HSE06 on r²SCAN geometries run on amorphous GaZnO_x (Ga/Zn = 1/5), interstitial H (charge 0; as H on metal; nearest metals Zn at 1.8 Å, Zn at 1.8 Å, Zn at 2.7 Å, Zn at 2.9 Å and Zn at 2.9 Å) (remark: not checked against measurements; a learned potential made the glass; this form is never the stable one in HSE06) finished: square root of the second central moment of the full EPR spectrum due to In, Ga and H hyperfine interactions = 14.8 mT, standard deviation of the complete electron paramagnetic resonance line shape from hyperfine coupling to all indium, gallium and hydrogen nuclei but the single largest contributor = 0.4 mT, spin-density participation ratio normalised to a cell of about 150 atoms = 0.048
r²SCAN run on TiN (space group No. 225), nickel on the nitrogen site (NiN) finished: Ni Bader charge = -1.28 e, local magnetic moment on Ni = 0.0 μB, relaxation volume = 8.4 Å³, minimum Ni-Ti distance = 2.25 Å